DFT results

Q: What does ωB97M-V//ωB97X-D3(BJ) give for PtBr⁺ → Br⁺ + Pt (gas phase) (remark: not checked against measurements; includes a large, rough spin-orbit shift; a ground state's spin is unsure)?
A: The dissociation energy at 0 K is 5.27 eV.

Q: What does ωB97M-V//ωB97X-D3(BJ) give for loss of Cl⁻ from gaseous HfCl<sub>3</sub>(OCH<sub>2</sub>CF<sub>3</sub>)⁻ to give HfCl<sub>2</sub>(OCH<sub>2</sub>CF<sub>3</sub>) (remark: not checked against measurements)?
A: The dissociation energy at 0 K is 2.65 eV.

Task: estimate the ωB97M-V//ωB97X-D3(BJ) result for loss of H⁻ from gaseous SnH<sub>2</sub>(SiH<sub>3</sub>)⁻ to give SnH(SiH<sub>3</sub>) (remark: not checked against measurements).
Answer: dissociation energy at 0 K 3.53 eV

Task: estimate the ωB97M-V//ωB97X-D3(BJ) result for the gas-phase dissociation Ta(SH)3⁻ (rearranged) → Ta(SH)2⁻ + SH (remark: not checked against measurements; a ground state's spin is unsure).
Answer: dissociation energy at 0 K 5.79 eV

Q: What does ωB97M-V//ωB97X-D3(BJ) give for the gas-phase dissociation Fe(CO)4(CNMe)⁺ → Fe(CO)4 + CNMe⁺ (CNMe: methyl isocyanide) (remark: not checked against measurements; the double hybrid and the other functionals disagree; far from the other functionals; a ground state's spin is unsure)?
A: The dissociation energy at 0 K is 6.51 eV.

Task: estimate the ωB97M-V//ωB97X-D3(BJ) result for the gas-phase dissociation WOCl4(NHMe2)⁺ (in loosely held pieces) → WOCl3(NHMe2)⁺ + Cl (remark: not checked against measurements).
Answer: dissociation energy at 0 K 1.17 eV

Q: What does ωB97M-V//ωB97X-D3(BJ) give for O atom loss from gas-phase NO<sub>3</sub>⁻ to give NO<sub>2</sub>⁻ (parent molecule: the neutral radical of the nitrato ligand) (remark: not checked against measurements)?
A: The dissociation energy at 0 K is 3.83 eV.

Q: What does ωB97M-V//ωB97X-D3(BJ) give for loss of H⁻ from gaseous SeHI⁻ to give SeI (remark: not checked against measurements)?
A: The dissociation energy at 0 K is 4.09 eV.